Calculated properties

oxygen on the (111) face of platinum subjected to -1% strain; the mean of r²SCAN and BEEF-vdW; O adsorption energy at 1/4 ML coverage -0.96 eV; O adsorption energy (θ = 1/4 → 1/2 ML) -0.38 eV; incremental adsorption energy of O from 1/2 to 1 ML coverage 0.8 eV; ΔWF at 1/4 ML coverage 0.11 eV; perpendicular O–substrate stretch at θ = 1/4 ML 466 cm⁻¹; energy cost of switching the first and second atomic layers with O on the surface 0.00 eV per atom
oxygen on the (111) face of iridium subjected to +6.5% strain; BEEF-vdW (VASP, free layers: 3, k points: 16, layers: 6); O adsorption energy at 1/4 ML coverage -2.11 eV; ΔWF at 1/4 ML coverage 0.00 eV
adsorbed oxygen on a single-layer Pd skin on Pt(111); the mean of r²SCAN and BEEF-vdW; O adsorption energy at 1/4 ML coverage -1.26 eV; O adsorption energy (θ = 1/4 → 1/2 ML) -0.67 eV; incremental adsorption energy of O from 1/2 to 1 ML coverage 0.6 eV; ΔWF at 1/4 ML coverage 0.60 eV; perpendicular O–substrate stretch at θ = 1/4 ML 455 cm⁻¹; energy cost of switching the first and second atomic layers with O on the surface 0.033 eV per atom
O/Co/Co/Cu(111) at -4% strain; the mean of r²SCAN and BEEF-vdW; O adsorption energy at 1/4 ML coverage -2.42 eV; O adsorption energy (θ = 1/4 → 1/2 ML) -1.62 eV; energy cost of switching the first and second atomic layers with O on the surface 0.00 eV per atom
atomic oxygen on the Ir monolayer supported on Pt/Pd(111) at a strain of +4%; PET-MAD (a learned potential); O adsorption energy at 1/4 ML coverage -3.66 eV; O adsorption energy (θ = 1/4 → 1/2 ML) -2.70 eV; incremental adsorption energy of O from 1/2 to 1 ML coverage -2.04 eV; perpendicular O–substrate stretch at θ = 1/4 ML 385 cm⁻¹
oxygen on a +4% strained iridium (111) surface with a layer of osmium just beneath the top atomic layer; r²SCAN (our DFT code, free layers: 2, k points: 12, layers: 4); O adsorption energy at 1/4 ML coverage -1.87 eV; O adsorption energy (θ = 1/4 → 1/2 ML) -1.27 eV
oxygen on a -2% strained niobium (110) surface with a layer of rhodium just beneath the top atomic layer; r²SCAN (VASP); O adsorption energy at 1/4 ML coverage -5.35 eV; O adsorption energy (θ = 1/4 → 1/2 ML) -4.82 eV
+2.4%-strained Tc(1 ML)/Pt(111) surface with adsorbed oxygen; the mean of r²SCAN and BEEF-vdW; O adsorption energy at 1/4 ML coverage -4.02 eV; O adsorption energy (θ = 1/4 → 1/2 ML) -3.51 eV; incremental adsorption energy of O from 1/2 to 1 ML coverage -3.08 eV; ΔWF at 1/4 ML coverage -0.10 eV; perpendicular O–substrate stretch at θ = 1/4 ML 437 cm⁻¹; energy cost of switching the first and second atomic layers with O on the surface 0.58 eV per atom
oxygen on a -1.3% strained iron (110) surface with a layer of vanadium just beneath the top atomic layer; the mean of r²SCAN and BEEF-vdW (remark: a layer is far from its own lattice); O adsorption energy at 1/4 ML coverage -3.34 eV; energy cost of switching the first and second atomic layers with O on the surface -0.59 eV per atom
oxygen on a monolayer of Re on Ru on Pt(111) at +2% strain; the mean of r²SCAN and BEEF-vdW; O adsorption energy at 1/4 ML coverage -3.72 eV; ΔWF at 1/4 ML coverage 0.00 eV; energy cost of switching the first and second atomic layers with O on the surface 0.032 eV per atom
oxygen on Re(0001) at -0.4% strain; r²SCAN (our DFT code, cutoff ev: 450, free layers: 4, k points: 16, layers: 8); O adsorption energy at 1/4 ML coverage -3.83 eV; ΔWF at 1/4 ML coverage 0.08 eV
O on 2 ML Rh/Ru(0001); the mean of r²SCAN and BEEF-vdW; O adsorption energy at 1/4 ML coverage -2.11 eV; O adsorption energy (θ = 1/4 → 1/2 ML) -1.36 eV; incremental adsorption energy of O from 1/2 to 1 ML coverage -0.67 eV; ΔWF at 1/4 ML coverage 0.43 eV; perpendicular O–substrate stretch at θ = 1/4 ML 483 cm⁻¹; energy cost of switching the first and second atomic layers with O on the surface 0.00 eV per atom
oxygen on a monolayer of Fe on Rh on Fe(110) at +3% strain; the mean of r²SCAN and BEEF-vdW; O adsorption energy at 1/4 ML coverage -3.43 eV; energy cost of switching the first and second atomic layers with O on the surface 0.48 eV per atom
oxygen adsorbed on a single atomic layer of platinum over silver on gold (111); the mean of r²SCAN and BEEF-vdW; O adsorption energy at 1/4 ML coverage -1.55 eV; O adsorption energy (θ = 1/4 → 1/2 ML) -0.87 eV; incremental adsorption energy of O from 1/2 to 1 ML coverage 0.57 eV; ΔWF at 1/4 ML coverage -0.16 eV; perpendicular O–substrate stretch at θ = 1/4 ML 363 cm⁻¹; energy cost of switching the first and second atomic layers with O on the surface 0.42 eV per atom
oxygen on Y(0001) at +2% strain; the mean of r²SCAN and BEEF-vdW; O adsorption energy at 1/4 ML coverage -6.46 eV; O adsorption energy (θ = 1/4 → 1/2 ML) -6.41 eV; energy cost of switching the first and second atomic layers with O on the surface 0.00 eV per atom
oxygen on a monolayer of Al on W(110); r²SCAN (VASP); O adsorption energy at 1/4 ML coverage -4.89 eV; O adsorption energy (θ = 1/4 → 1/2 ML) -4.17 eV
oxygen on the (111) face of nickel subjected to +5% strain; the mean of r²SCAN and BEEF-vdW; O adsorption energy at 1/4 ML coverage -2.58 eV; energy cost of switching the first and second atomic layers with O on the surface 0.00 eV per atom
atomic oxygen on the Tc monolayer supported on Ir/Mo(110) at a strain of -3%; r²SCAN (our DFT code, free layers: 2, k points: 12, layers: 4); O adsorption energy at 1/4 ML coverage -6.12 eV
oxygen on a monolayer of Os on Pt on Os(0001) at +4% strain; the mean of r²SCAN and BEEF-vdW; O adsorption energy at 1/4 ML coverage -3.22 eV; O adsorption energy (θ = 1/4 → 1/2 ML) -2.70 eV; incremental adsorption energy of O from 1/2 to 1 ML coverage -2.10 eV; ΔWF at 1/4 ML coverage -0.23 eV; perpendicular O–substrate stretch at θ = 1/4 ML 391 cm⁻¹; energy cost of switching the first and second atomic layers with O on the surface -0.16 eV per atom
oxygen on a monolayer of Rh on Os(0001) at +1.6% strain; r²SCAN (our DFT code, free layers: 2, k points: 12, layers: 4); O adsorption energy at 1/4 ML coverage -2.00 eV; ΔWF at 1/4 ML coverage 0.92 eV
oxygen on a +2% strained aluminum (111) surface with a layer of silver just beneath the top atomic layer; r²SCAN (VASP, free layers: 2, k points: 18, layers: 4); O adsorption energy at 1/4 ML coverage -4.61 eV; O adsorption energy (θ = 1/4 → 1/2 ML) -4.97 eV
-1.3%-strained Rh(1 ML)/Pt(111) surface with adsorbed oxygen; HSE06 (our DFT code, free layers: 2, k points: 12, layers: 4); O adsorption energy at 1/4 ML coverage -2.67 eV; ΔWF at 1/4 ML coverage 0.63 eV
oxygen on Pd(111) at -1% strain; BEEF-vdW (Quantum ESPRESSO, free layers: 2, k points: 12, layers: 4); O adsorption energy at 1/4 ML coverage -1.14 eV
+2%-strained Rh(1 ML)/Ir(111) surface with adsorbed oxygen; the mean of r²SCAN and BEEF-vdW; O adsorption energy at 1/4 ML coverage -2.05 eV; ΔWF at 1/4 ML coverage 0.41 eV; energy cost of switching the first and second atomic layers with O on the surface 0.18 eV per atom
O* on Fe(110); r²SCAN (VASP, free layers: 2, k points: 12, layers: 4); O adsorption energy at 1/4 ML coverage -3.66 eV; perpendicular O–substrate stretch at θ = 1/4 ML 494 cm⁻¹
oxygen on a monolayer of Mo on Pd(111); r²SCAN (our DFT code); O adsorption energy at 1/4 ML coverage -4.26 eV
O* on Ru(0001); the mean of r²SCAN and BEEF-vdW; O adsorption energy at 1/4 ML coverage -2.86 eV; O adsorption energy (θ = 1/4 → 1/2 ML) -2.26 eV; incremental adsorption energy of O from 1/2 to 1 ML coverage -1.68 eV; ΔWF at 1/4 ML coverage 0.25 eV; perpendicular O–substrate stretch at θ = 1/4 ML 481 cm⁻¹; energy cost of switching the first and second atomic layers with O on the surface 0.00 eV per atom
+3%-strained Ti(1 ML)/Re(0001) surface with adsorbed oxygen; r²SCAN (our DFT code, free layers: 2, k points: 12, layers: 4); O adsorption energy at 1/4 ML coverage -6.85 eV
oxygen on a monolayer of Co on Ni on Co(0001) at +1% strain; r²SCAN (VASP, free layers: 3, k points: 12, layers: 6); O adsorption energy at 1/4 ML coverage -2.96 eV
atomic oxygen on the Pd monolayer supported on Cu/Pt(111) at a strain of -1%; the mean of r²SCAN and BEEF-vdW; O adsorption energy at 1/4 ML coverage -0.86 eV; O adsorption energy (θ = 1/4 → 1/2 ML) -0.39 eV; energy cost of switching the first and second atomic layers with O on the surface -0.15 eV per atom
oxygen on a monolayer of Tc on Re on Tc(0001) at +1% strain; r²SCAN (VASP); O adsorption energy at 1/4 ML coverage -3.79 eV; perpendicular O–substrate stretch at θ = 1/4 ML 517 cm⁻¹
atomic oxygen on the Ni monolayer supported on Cu/Co(0001) at a strain of +2%; RPA (VASP); O adsorption energy at 1/4 ML coverage -2.95 eV